Task: estimate the HSE06 ΔSCF on r2SCAN+rVV10 geometries result for a surface Al atom (bonded to 3 O, and to Cl of the adsorbate; 0.5 Å above the adsorbate-free surface's top heavy atom) beside reacted SiMeCl3 (split into CH3Cl2Si (on Al and O) and Cl (on Al)) on clean α-Al2O3(0001) (coverage 0.73 × 10¹⁴ cm⁻²) (remark: its lab check passed, but had no case like this; its calibration, in a metal, may not carry over; other products may be lower).
Answer: core-level Al 2p3/2 binding energy (from the vacuum level of the adsorbate-free surface, calibrated to one measured line) 77.82 eV

Task: estimate the r2SCAN ΔSCF on r2SCAN+rVV10 geometries result for a surface Al atom (bonded to 6 Ru and 2 Al, and to Nb of the adsorbate; 0.3 Å below the adsorbate-free surface's top heavy atom) beside intact adsorbed NbCl5 on clean (110)-oriented RuAl surface (coverage 1.00 × 10¹⁴ cm⁻²) (remark: its lab check passed, but had no case like this; its calibration, in a metal, may not carry over; at best metastable, as a reacted form is lower).
Answer: core-level Al 2p3/2 binding energy (from the Fermi level, calibrated to one measured line) 71.35 eV

Q: What does r2SCAN ΔSCF on r2SCAN+rVV10 geometries give for a surface Al atom (bonded to 3 N, and to F of the adsorbate; 0.1 Å above the adsorbate-free surface's top heavy atom; one of 2 alike) beside reacted NF3 (split into N (on N) and 3 × F (on Al)) on clean (10-10)-oriented AlN surface (coverage 1.08 × 10¹⁴ cm⁻²) (remark: its lab check passed, but had no case like this; its calibration, in a metal, may not carry over; other products may be lower)?
A: The core-level Al 2p3/2 binding energy (from the vacuum level of the adsorbate-free surface, calibrated to one measured line) is 78.17 eV.

Task: estimate the r2SCAN ΔSCF on r2SCAN+rVV10 geometries result for an Al atom (in C2H6Al; bonded to 2 C, and to 2 Si of the surface) of reacted AlMe3 (split into C2H6Al (on Si) and CH3 (on Si)) on pristine p(2×2)-reconstructed Si(100) with buckled dimers (coverage 0.85 × 10¹⁴ cm⁻²) (remark: its lab check passed, but had no case like this; its calibration, in a metal, may not carry over; other products may be lower).
Answer: core-level Al 2p3/2 binding energy (from the vacuum level of the adsorbate-free surface, calibrated to one measured line) 77.28 eV

Q: What does PBEsol ΔSCF on r2SCAN+rVV10 geometries give for an Al atom (in CH3Al; bonded to C, and to O and 2 Ir of the surface) of reacted AlHMe2 (split into CH3Al (on Ir and O), H (on Ir) and CH3 (on O)) on 0.25 ML O(fcc)/Ir(111)-(2×2) (coverage 0.98 × 10¹⁴ cm⁻²) (remark: its lab check passed, but had no case like this; its calibration, in a metal, may not carry over; other products may be lower)?
A: The core-level Al 2p3/2 binding energy (from the Fermi level, calibrated to one measured line) is 72.59 eV.

Task: estimate the RPBE ΔSCF on r2SCAN+rVV10 geometries result for a surface Al atom (bonded to 6 Ni and 2 Al, and to 2 F of the adsorbate; 0.3 Å above the adsorbate-free surface's top heavy atom) beside reacted F2 (split into 2 × F (on Al)) on clean (110)-oriented NiAl surface (coverage 1.08 × 10¹⁴ cm⁻²) (remark: its lab check passed, but had no case like this; its calibration, in a metal, may not carry over; other products may be lower).
Answer: core-level Al 2p3/2 binding energy (from the Fermi level, calibrated to one measured line) 73.62 eV

Q: What does PBEsol ΔSCF on r2SCAN+rVV10 geometries give for an Al atom (bonded to O and 2 C, and to O of the surface) of intact adsorbed AlMe2(OiPr) on amorphous InGaZnO4 with 6.9 OH per nm² (coverage 0.86 per nm²) (remark: its lab check passed, but had no case like this; one small patch, and a learned potential made the glass; the surface is metastable, as it has a lower form; its calibration, in a metal, may not carry over; a bond of the surface opens)?
A: The core-level Al 2p3/2 binding energy (from the vacuum level of the adsorbate-free surface, calibrated to one measured line) is 77.58 eV.

Task: estimate the RPBE ΔSCF on r2SCAN+rVV10 geometries result for a surface Al atom (bonded to 9 Al, and to Hf of the adsorbate; 0.1 Å below the adsorbate-free surface's top heavy atom; one of 3 alike) beside the adsorbed product of the step Hf(NMe2)4 → Hf(NMe2)3* + NMe2* on bare Al(111) slab (coverage 0.91 × 10¹⁴ cm⁻²) (remark: its lab check passed, but had no case like this; the product may have lower forms).
Answer: core-level Al 2p3/2 binding energy (from the Fermi level, calibrated to one measured line) 72.42 eV and core-level Al 2p3/2 binding-energy shift (relative to the substrate's own line) -0.22 eV

Q: What does PBEsol ΔSCF on r2SCAN+rVV10 geometries give for an Al atom (bonded to O and 2 C, and to N of the surface) of intact adsorbed AlMe2(OiPr) on β-Si3N4(0001) with 6.0 NH2 and 6.0 NH per nm² (coverage 0.67 per nm²) (remark: its lab check passed, but had no case like this; its calibration, in a metal, may not carry over)?
A: The core-level Al 2p3/2 binding energy (from the vacuum level of the adsorbate-free surface, calibrated to one measured line) is 76.53 eV.

Q: What does PBEsol ΔSCF on r2SCAN+rVV10 geometries give for an Al atom (in AlCl3; bonded to 3 Cl, and to O of the surface; one of 2 alike) of reacted Al2Cl6 (split into 2 × AlCl3 (on O)) on (101)-oriented α-cristobalite SiO2 with a single-silanol surface concentration of 4.9 × 10¹⁴ cm⁻² (coverage 0.61 × 10¹⁴ cm⁻²) (remark: its lab check passed, but had no case like this; its calibration, in a metal, may not carry over; other products may be lower)?
A: The core-level Al 2p3/2 binding energy (from the vacuum level of the adsorbate-free surface, calibrated to one measured line) is 80.49 eV.